compound	system	theory	remark	result
bare C54-TiSi2(001)	dicarbonyl(cyclopentadienyl)(ethyl)ruthenium adsorbed, 1.57 nm² cell	transition-state theory on optB88-vdW//r²SCAN+rVV10	not checked against measurements; includes a rearrangement of the surface; the adsorbed molecule has a nearly broken bond; the slab has a lower form	Arrhenius activation energy for molecular desorption (250 °C) 2.47 eV; base-10 logarithm of the rate constant for desorption of the intact molecule in s⁻¹ at 150 °C -7.1; base-10 logarithm of the rate constant for desorption of the intact molecule in s⁻¹ at 250 °C -1.4; base-10 logarithm of the rate constant for desorption of the intact molecule in s⁻¹ at 350 °C 2.4; base-10 logarithm of the rate constant for desorption of the intact molecule in s⁻¹ at 450 °C 5.1
pristine Mo(110)	MoO2Cl2 adsorbed on a full inhibitor layer of methanethiol (bound by MeSH → CH3S* + ½ H2; 7.8 per nm²), less one molecule per cell,, simulation cell cross-section 1.54 nm²	transition-state theory on rev-vdW-DF2//r²SCAN+rVV10	not checked against measurements; the inhibitors move aside, over an unknown barrier; with estimated vibrations	Arrhenius activation energy for molecular desorption (400 °C) 2.02 eV; base-10 logarithm of the rate constant for desorption of the intact molecule in s⁻¹ at 250 °C -1.3; base-10 logarithm of the rate constant for desorption of the intact molecule in s⁻¹ at 400 °C 3.1; base-10 logarithm of the rate constant for desorption of the intact molecule in s⁻¹ at 550 °C 5.8
TiN(111) with a full monolayer of O at the next-layer N lattice sites and 1/3 ML H bonded to O	acetylacetone (enol) adsorbed, simulation cell cross-section 0.93 nm²	transition-state theory on optB88-vdW//r²SCAN+rVV10	not checked against measurements	Arrhenius activation energy for molecular desorption (250 °C) 1.06 eV; base-10 logarithm of the rate constant for desorption of the intact molecule in s⁻¹ at 150 °C 5.5; base-10 logarithm of the rate constant for desorption of the intact molecule in s⁻¹ at 250 °C 7.9; base-10 logarithm of the rate constant for desorption of the intact molecule in s⁻¹ at 350 °C 9.5; base-10 logarithm of the rate constant for desorption of the intact molecule in s⁻¹ at 450 °C 10.7
amorphous WO₃ with 4.1 × 10¹⁴ OH/cm² (model of W native oxide)	butanal adsorbed, simulation cell cross-section 1.46 nm²	transition-state theory on optB88-vdW//r²SCAN+rVV10	not checked against measurements; one patch of a glass that a learned potential made	Arrhenius activation energy for molecular desorption (250 °C) 1.05 eV; base-10 logarithm of the rate constant for desorption of the intact molecule in s⁻¹ at 150 °C 4.7; base-10 logarithm of the rate constant for desorption of the intact molecule in s⁻¹ at 250 °C 7.2; base-10 logarithm of the rate constant for desorption of the intact molecule in s⁻¹ at 350 °C 8.8; base-10 logarithm of the rate constant for desorption of the intact molecule in s⁻¹ at 450 °C 9.9
pristine W(110)	tetraisopropoxohafnium adsorbed on a full inhibitor layer of bis(dimethylamino)dimethylsilane (bound by SiMe2(NMe2)2 → SiC4H12N* + C2H6N*; 1.3 per nm²), simulation cell cross-section 1.48 nm²	transition-state theory on optB88-vdW//r²SCAN+rVV10	not checked against measurements; with estimated vibrations	Arrhenius activation energy for molecular desorption (250 °C) 1.10 eV; base-10 logarithm of the rate constant for desorption of the intact molecule in s⁻¹ at 150 °C 6.8; base-10 logarithm of the rate constant for desorption of the intact molecule in s⁻¹ at 250 °C 9.3; base-10 logarithm of the rate constant for desorption of the intact molecule in s⁻¹ at 350 °C 11.0
amorphous TiO2 with 4.1 OH per nm²	tetrakis(dimethylamido)hafnium adsorbed on a full inhibitor layer of (dimethylamino)trimethylsilane (bound by SiMe3(NMe2) + H* → SiC3H9* + C2H7N; 3.4 per nm²), less one molecule per cell,, 1.46 nm² cell	transition-state theory on r²SCAN+rVV10	not checked against measurements; one patch of a glass that a learned potential made; with estimated vibrations	Arrhenius activation energy for molecular desorption (250 °C) 0.84 eV; log10 of the pre-exponential factor for molecular desorption in s⁻¹ at 250 °C 19.1; base-10 logarithm of the rate constant for desorption of the intact molecule in s⁻¹ at 150 °C 9.0; base-10 logarithm of the rate constant for desorption of the intact molecule in s⁻¹ at 250 °C 11.0; base-10 logarithm of the rate constant for desorption of the intact molecule in s⁻¹ at 350 °C 12.2
methylated amorphous SiO2 (a model of SiOCH), with 2.8 Si-CH3 and 1.4 OH per nm²	bis(cyclopentadienyl)ruthenium adsorbed on a full inhibitor layer of acetic acid (bound by AcOH + OH* → C2H3O2* + H2O; 0.7 per nm²), 1.45 nm² cell	transition-state theory on ωB97M-V//r²SCAN+rVV10	not checked against measurements; one patch of a glass that a learned potential made; the slab may have a lower form; with estimated vibrations	Arrhenius activation energy for molecular desorption (250 °C) 0.52 eV; base-10 logarithm of the rate constant for desorption of the intact molecule in s⁻¹ at 150 °C 10.1; base-10 logarithm of the rate constant for desorption of the intact molecule in s⁻¹ at 250 °C 11.3; base-10 logarithm of the rate constant for desorption of the intact molecule in s⁻¹ at 350 °C 12.1
NH₂/NH-terminated amorphous Si₃N₄ (4.3 NH₂/nm², 4.3 NH/nm²)	HfCl4 adsorbed on a full inhibitor layer of benzenethiol (bound by PhSH + NH2* → C6H5S* + NH3; 3.4 per nm²), less one molecule per cell,, simulation cell cross-section 1.16 nm²	transition-state theory on rev-vdW-DF2//r²SCAN+rVV10	not checked against measurements; one patch of a glass that a learned potential made; the slab has a lower form; with estimated vibrations	Arrhenius activation energy for molecular desorption (250 °C) 1.12 eV; base-10 logarithm of the rate constant for desorption of the intact molecule in s⁻¹ at 150 °C 5.2; base-10 logarithm of the rate constant for desorption of the intact molecule in s⁻¹ at 250 °C 7.8; base-10 logarithm of the rate constant for desorption of the intact molecule in s⁻¹ at 350 °C 9.5
amorphous Al2O3 with 7.2 OH per nm²	butanal adsorbed, 1.11 nm² cell	transition-state theory on rev-vdW-DF2//r²SCAN+rVV10	not checked against measurements; includes a surface proton's move; one patch of a glass that a learned potential made; the slab has a lower form	Arrhenius activation energy for molecular desorption (250 °C) 0.91 eV; base-10 logarithm of the rate constant for desorption of the intact molecule in s⁻¹ at 150 °C 7.2; base-10 logarithm of the rate constant for desorption of the intact molecule in s⁻¹ at 250 °C 9.2; base-10 logarithm of the rate constant for desorption of the intact molecule in s⁻¹ at 350 °C 10.6; base-10 logarithm of the rate constant for desorption of the intact molecule in s⁻¹ at 450 °C 11.6
a-HfO₂ with an OH site density of 6.7 sites/nm²	chlorotrimethylsilane adsorbed, simulation cell cross-section 1.19 nm²	transition-state theory on ωB97M-V//r²SCAN+rVV10	not checked against measurements; one patch of a glass that a learned potential made	Arrhenius activation energy for molecular desorption (250 °C) 0.83 eV; base-10 logarithm of the rate constant for desorption of the intact molecule in s⁻¹ at 150 °C 6.4; base-10 logarithm of the rate constant for desorption of the intact molecule in s⁻¹ at 250 °C 8.3; base-10 logarithm of the rate constant for desorption of the intact molecule in s⁻¹ at 350 °C 9.6; base-10 logarithm of the rate constant for desorption of the intact molecule in s⁻¹ at 450 °C 10.5
bare (100)-oriented Si surface reconstructed into a p(2×2) pattern of tilted dimers	methylsilane adsorbed, simulation cell cross-section 1.18 nm²	transition-state theory on rev-vdW-DF2//r²SCAN+rVV10	this method missed its lab check on desorption	Arrhenius activation energy for molecular desorption (250 °C) 0.46 eV; base-10 logarithm of the rate constant for desorption of the intact molecule in s⁻¹ at 150 °C 10.1; base-10 logarithm of the rate constant for desorption of the intact molecule in s⁻¹ at 250 °C 11.2; base-10 logarithm of the rate constant for desorption of the intact molecule in s⁻¹ at 350 °C 11.9; base-10 logarithm of the rate constant for desorption of the intact molecule in s⁻¹ at 450 °C 12.4
Ru(0001), with a quarter layer of O in hcp hollows (2×2)	HfCl4 adsorbed, 1.01 nm² cell	transition-state theory on r²SCAN+rVV10	not checked against measurements	Arrhenius activation energy for molecular desorption (250 °C) 2.71 eV; log10 of the pre-exponential factor for molecular desorption in s⁻¹ at 250 °C 16.9; base-10 logarithm of the rate constant for desorption of the intact molecule in s⁻¹ at 150 °C -15.4; base-10 logarithm of the rate constant for desorption of the intact molecule in s⁻¹ at 250 °C -9.2; base-10 logarithm of the rate constant for desorption of the intact molecule in s⁻¹ at 350 °C -5.0; base-10 logarithm of the rate constant for desorption of the intact molecule in s⁻¹ at 450 °C -2.0
native oxide of molybdenum, modeled as amorphous MoO₃ with 4.1 OH per nm²	HfCl4 adsorbed on a full inhibitor layer of (dimethylamino)trimethylsilane (bound by SiMe3(NMe2) + H* → SiC3H9* + C2H7N; 2.7 per nm²), less one molecule per cell,, simulation cell cross-section 1.46 nm²	transition-state theory on optB88-vdW//r²SCAN+rVV10	not checked against measurements; one patch of a glass that a learned potential made; with estimated vibrations	Arrhenius activation energy for molecular desorption (250 °C) 1.22 eV; base-10 logarithm of the rate constant for desorption of the intact molecule in s⁻¹ at 150 °C 2.4; base-10 logarithm of the rate constant for desorption of the intact molecule in s⁻¹ at 250 °C 5.2; base-10 logarithm of the rate constant for desorption of the intact molecule in s⁻¹ at 350 °C 7.1
pristine Cu(111)	Hf(NO3)4 adsorbed on a full inhibitor layer of butanethiol (bound by BuSH → C4H9S* + ½ H2; 6.1 per nm²), less one molecule per cell,, simulation cell cross-section 1.48 nm²	transition-state theory on rev-vdW-DF2//r²SCAN+rVV10	not checked against measurements; the adsorbed precursor is ionized, so this holds only at about one per cell; with estimated vibrations	Arrhenius activation energy for molecular desorption (250 °C) 0.75 eV; base-10 logarithm of the rate constant for desorption of the intact molecule in s⁻¹ at 150 °C 8.7; base-10 logarithm of the rate constant for desorption of the intact molecule in s⁻¹ at 250 °C 10.4; base-10 logarithm of the rate constant for desorption of the intact molecule in s⁻¹ at 350 °C 11.6
AlN(0001) with 3/4 ML NH₂ and 1/4 ML NH₃ on the top-layer Al atoms	tetrakis(dimethylamido)molybdenum adsorbed, simulation cell cross-section 1.00 nm²	transition-state theory on HSE06-D3(BJ)//r²SCAN+rVV10	not checked against measurements; the polar slab has an unscreened field	Arrhenius activation energy for molecular desorption (250 °C) 0.60 eV; base-10 logarithm of the rate constant for desorption of the intact molecule in s⁻¹ at 150 °C 10.2; base-10 logarithm of the rate constant for desorption of the intact molecule in s⁻¹ at 250 °C 11.6; base-10 logarithm of the rate constant for desorption of the intact molecule in s⁻¹ at 350 °C 12.5; base-10 logarithm of the rate constant for desorption of the intact molecule in s⁻¹ at 450 °C 13.2
Si0.5Ge0.5(100), with OH on each dimer's Si and H on its Ge, on alternate sides of the row	(dimethylamino)trimethylsilane adsorbed, simulation cell cross-section 1.22 nm²	transition-state theory on ωB97M-V//r²SCAN+rVV10	not checked against measurements; one random arrangement of the alloy	Arrhenius activation energy for molecular desorption (250 °C) 0.73 eV; base-10 logarithm of the rate constant for desorption of the intact molecule in s⁻¹ at 150 °C 9.3; base-10 logarithm of the rate constant for desorption of the intact molecule in s⁻¹ at 250 °C 11.0; base-10 logarithm of the rate constant for desorption of the intact molecule in s⁻¹ at 350 °C 12.1; base-10 logarithm of the rate constant for desorption of the intact molecule in s⁻¹ at 450 °C 12.9